compound; space group; method; direct absorption onset at α = 1 μm⁻¹ [eV]; calculated absorption onset energy minus bandgap [eV]; direct absorption onset at α = 10 μm⁻¹ [eV]; absorption coefficient at 589 nm from direct transitions [per μm]; ideal solar cell efficiency η (thickness L = 0.5 μm, direct absorption) [%]
rubidium calcium fluorocarbonate (RbCa(CO3)F); P-6m2, No. 187; r2SCAN shifted to the HSE06 gap; 7.78; 1.63; 8.65; 0.00; 0.0